Simulation summary

Q: What does r2SCAN+rVV10 give for a Nb atom (in Cl3Nb; bonded to 3 Cl, and to 2 Ru and 2 Al of the surface) of reacted NbCl5 (split into Cl3Nb (on Al and Ru) and 2 × Cl (on Al and Ru)) on clean RuAl(110) (coverage 1.00 × 10¹⁴ cm⁻²) (remark: other products may be lower)?
A: The height above the topmost non-hydrogen atom of the adsorbate-free surface is 2.1 Å.

Q: What does r2SCAN+rVV10 give for a C atom (bonded to O and 2 C, and to Mo of the surface; C-O 1.41 Å, C-C 1.47 to 1.51 Å, C-surface Mo 2.22 Å) of intact adsorbed hexafluoroacetylacetone (enol) on pristine Mo(110) (coverage 0.89 × 10¹⁴ cm⁻²)?
A: The height above the topmost non-hydrogen atom of the adsorbate-free surface is 2.0 Å.

Q: What does r2SCAN+rVV10 give for an F atom (bonded to C; F-C 1.33 Å; one of 3 alike) of intact adsorbed hexafluorobutadiene on bare α-Al2O3(0001) (coverage 0.73 per nm²)?
A: The height above the topmost non-hydrogen atom of the adsorbate-free surface is 2.0 Å.

Q: What does r2SCAN+rVV10 give for an N atom (in C11H24N3Zr; bonded to 2 C and Zr; N-C 1.44 Å, N-Zr 2.08 Å) of reacted ZrCp(NMe2)3 (turned into C11H24N3Zr (with H from the slab, on O)) on amorphous SiO2 bearing 4.1 OH groups per square nanometer (coverage 0.69 × 10¹⁴ cm⁻²) (remark: one small patch, and a learned potential made the glass; the surface is metastable, as it has a lower form; other products may be lower)?
A: The height above the topmost non-hydrogen atom of the adsorbate-free surface is 2.1 Å.

Task: estimate the r2SCAN+rVV10 result for a Hf atom (bonded to 3 N and 5 C, and to 2 O of the surface) of intact adsorbed HfCp(NMe2)3 on bare, unpassivated (-111) surface of the monoclinic polymorph of HfO2 (coverage 0.76 × 10¹⁴ cm⁻²).
Answer: height above the topmost non-hydrogen atom of the adsorbate-free surface 1.8 Å

Task: estimate the r2SCAN+rVV10 result for an O atom (bonded to C, and to Si of the surface; O-C 1.20 Å, O-surface Si 1.95 Å) of intact adsorbed Cr(CO)6 on clean Si(100)-p(2×2) with buckled dimers (coverage 0.85 × 10¹⁴ cm⁻²).
Answer: height above the topmost non-hydrogen atom of the adsorbate-free surface 1.3 Å

Task: estimate the r2SCAN+rVV10 result for an N atom (bonded to 2 C and Sn, and to Si of the surface; N-C 1.46 to 1.47 Å, N-Sn 2.46 Å, N-surface Si 1.86 Å; one of 2 alike) of intact adsorbed Sn(NMe2)4 on pristine CoSi2(111) terminated by a complete Si–Co–Si triple layer (coverage 0.91 × 10¹⁴ cm⁻²) (remark: partly dissociated, with a bond stretched by over 18%; at best metastable, as a reacted form is lower).
Answer: height above the topmost non-hydrogen atom of the adsorbate-free surface 1.9 Å

Q: What does r2SCAN+rVV10 give for a Cl atom (in Cl4Si2; bonded to Si; Cl-Si 2.03 Å; one of 2 alike) of reacted Si2Cl6 (split into Cl4Si2 (on O and Zr) and 2 × Cl (on Zr)) on bare monoclinic ZrO2(-111) (coverage 0.75 per nm²) (remark: other products may be lower)?
A: The height above the topmost non-hydrogen atom of the adsorbate-free surface is 3.0 Å.

Task: estimate the r2SCAN+rVV10 result for a C atom (bonded to 2 F and C, and to Ru of the surface; C-F 1.35 to 1.48 Å, C-C 1.50 Å, C-surface Ru 2.10 Å) of intact adsorbed hexafluorobutadiene on pristine Ru(0001) (coverage 0.99 × 10¹⁴ cm⁻²).
Answer: height above the topmost non-hydrogen atom of the adsorbate-free surface 2.0 Å

Q: What does r2SCAN+rVV10 give for an F atom (in C4F5; bonded to C; F-C 1.40 Å) of reacted hexafluorobutadiene (split into C4F5 (on Ni and Si) and F (on Si)) on bare (010) surface of NiSi (space group Pnma, b < a and b < c) (coverage 0.89 × 10¹⁴ cm⁻²) (remark: the thin slab distorts; the surface is metastable, as it has a lower form; other products may be lower)?
A: The height above the topmost non-hydrogen atom of the adsorbate-free surface is 2.8 Å.

Task: estimate the r2SCAN+rVV10 result for a Mo atom (bonded to 2 O and 2 Cl, and to 2 Cu of the surface) of intact adsorbed MoO2Cl2 on pristine Cu(111) (coverage 1.14 × 10¹⁴ cm⁻²) (remark: partly dissociated, with a bond stretched by over 18%; at best metastable, as a reacted form is lower).
Answer: height above the topmost non-hydrogen atom of the adsorbate-free surface 2.2 Å

Task: estimate the r2SCAN+rVV10 result for an N atom (bonded to 2 C and Hf, and to Ti of the surface; N-C 1.46 to 1.47 Å, N-Hf 2.29 Å, N-surface Ti 2.28 Å; one of 2 alike) of intact adsorbed HfCp(NMe2)3 on clean TiN(100) (coverage 0.86 × 10¹⁴ cm⁻²).
Answer: height above the topmost non-hydrogen atom of the adsorbate-free surface 2.3 Å